DFT results

| Formula | Space group | Theory | Result |
|---|---|---|---|
| trigonal Mn8NbTa3 | P3m1 | DFT (r2SCAN) | product of resistivity and electron mean free path along the least favourable axis 30.1 ×10⁻¹⁶ Ω m² |
| orthorhombic In2NiSr | Cmcm | DFT (r2SCAN) | EFG V_zz (Sr) 1.16 ×10²¹ V/m²; EFG asymmetry parameter η at the Sr site 0.39; modulus of the strontium nuclear quadrupole coupling e²Qq/h 8.59 MHz; max. NQR freq. (Sr) 1.41 MHz; EFG V_zz (Ni) -0.62 ×10²¹ V/m²; EFG asymmetry parameter η at the Ni site 0.52 |
| InGeTe3 | P21/m | r2SCAN+rVV10 | CIELAB lightness 73; colour parameter a* 0.00; yellowness (b*) -1; CIE 1976 a,b chroma 1 |
| CaAu2(SO4)4 | C2/m | hybrid DFT (HSE06) | calculated smallest direct band-gap energy E_g,dir 3.65 eV; calculated SOC-corrected band gap 3.70 eV; calculated SOC-corrected minimum direct gap 3.73 eV |